EuTe (europium(II) telluride) (Fm-3m), -1% uniaxial strain along [111]
functional: PBEsol
average band velocity magnitude at E<sub>F</sub>: 1.570 10⁵ m/s
largest local spin magnetic moment μ<sub>spin</sub>: 6.597 μ_B
strain energy: 0.513 meV per atom
uniaxial stress (tension positive): -0.416 GPa
observed: unstrained EuTe (NaCl type, Fm-3m): ordered moment 6.94 μB (for Eu, extrapolated to 0 K)

Tl<sub>3</sub>Al (P-6m2)
functional: r2SCAN
average band velocity magnitude at E<sub>F</sub>: 9.187 10⁵ m/s

L12 Ag<sub>3</sub>In
functional: r2SCAN
remark: doubtful
average band velocity magnitude at E<sub>F</sub>: 13.01 10⁵ m/s

LiRuCd2 (Fm-3m), on the lattice of LiRuIn2
functional: PBE
average band velocity magnitude at E<sub>F</sub>: 4.249 10⁵ m/s
Hill-averaged shear modulus G<sub>H</sub>: 30.69 GPa
modulus of elasticity (Hill average): 81.81 GPa
C<sub>11</sub>: 97.76 GPa
C<sub>12</sub>: 73.40 GPa
C<sub>44</sub>: 55.93 GPa